rev-vdW-DF2 run on MoPd3Rh5 (Imm2) (remark: doubtful: it includes the strain energy of another functional's geometry) finished: alloy formation enthalpy from the I4/mmm parent compounds MoPd8 and MoRh8 = 40.01 meV atom⁻¹